Within SevenNet-l3i5 (machine-learned potential), niobium incorporated on the titanium sublattice in C54 TiSi$_2$ (on 1 of 12 sublattice sites) is found to have a ΔE$_{sub}$ of 0.1 eV.

Within r2SCAN meta-GGA, nitrogen incorporated on the carbon sublattice (site 1 of 3) in Ta$_4$HfC$_5$ (space group R$\bar{3}$m) (5% N-doped) is found to have an average DOS within approximately ±0.4 eV of the Fermi level of 0.259 states/eV per atom.

Within DFT (PBEsol), the (100) surface of W2CoPtP2 (space group Pmn21) (4.0 Å film) is found to have a work function of 5.1 eV.

Nb(1 1 1) (space group Im$\bar{3}$m) (5.7 Å thick) was studied in DFT (PBEsol), where its γ$_{surf}$ equals 2.6 J m⁻². In the lab, Nb (Im-3m) shows a mean surface energy of 2.1 J/m² (high temperature, printed temperature unit doubtful).

GeSi$_3$C$_3$Sn (space group P3m1) was studied in PET-OMat-S (machine-learned potential), where its Hill-averaged shear modulus G$_H$ equals 80.28 GPa, its E$_{VRH}$ equals 199.8 GPa, its C11 equals 219.7 GPa, its C12 equals 69.20 GPa, its C13 equals 76.75 GPa and its C33 equals 300.1 GPa.

Within DFT (PBEsol), a neutral nickel monovacancy in ilmenite-type NiMnO$_3$ (space group R$\bar{3}$) (40 atoms/cell) is found to have an average outward displacement of the defect's nearest neighbors of 0.069 Å and a max. displacement of host atoms of 0.117 Å.

Within rev-vdW-DF2, iron incorporated on the molybdenum sublattice (site 2 of 2) in Mo$_2$WTe$_6$ (space group P3m1) (on 1 of 8 sublattice sites) is found to have a net μ$_{spin}$ per cell of 2 Bohr magnetons and a maximum spin magnetic moment on a single atom of 1.962 Bohr magnetons.

A (101)-cut slab of Sn$_2$Co (thickness ≈ 8 Å, Sc substituted for the outermost Sn) was studied in DFT (PBEsol), where its average nearest-neighbor distance equals 2.554 Å, its thickness d from the bottommost to the topmost atom equals 6.385 Å and its distance from a substituent to the closest unsubstituted atom of the slab equals 2.551 Å.

NbTaY$_2$O$_7$N (space group P1) (far configuration) was studied in PBE0 (remark: doubtful), where its computed largest gap near E$_F$ equals 2.602 eV.

Within optB86b-vdW, CoCuAl (space group F-43m) is found to have an average DOS within approximately ±0.2 eV of the Fermi level of 0.831 states/eV per atom and an average v$_F$ of 3.071 10⁵ m/s.

CrOBr (space group Pmmn) was studied in r2SCAN+rVV10, where its magnetic moment equals 1.0 Bohr magnetons per atom.

A neutral Si-on-Ge antisite (site 1 of 2) in Ge2SiN4 (space group P21/m) (28-atom cell, from the pure elements) was studied in DFT (PBE), where its energy of formation equals -2.4 eV.

Within AM05, Cd$_5$S$_4$Se (space group R3m) is found to have a computed minimum vertical band gap of 0.877 eV.

Within DFT (PBEsol), MgPbSSe(11$\bar{2}$0) (space group R3m) (4.0 Å thick) is found to have an ionization potential of 5.3 eV.

Within DFT-LDA, PdNi2 (space group I4/mmm) is found to have a magnetic moment of 0.5 Bohr magnetons per atom.

Within RPBE, a neutral beryllium monovacancy in TiBeCTe (space group R3m) (relative to the pure elements, supercell of 28 atoms) (remark: doubtful: it includes the strain energy of another functional's geometry) is found to have an energy of formation of -0.3 eV.